First-principles data

a (10-12) grain boundary in ruthenium containing a monovacancy at its compressed site was studied in r²SCAN (on a learned potential's structure), where its RA product equals 0.4682 fΩ m².